Calculated properties

We ran r²SCAN+rVV10 on orthorhombic LaZn2AlSi (#44) and found that its magnetization M is 0.00 Bohr magnetons per atom.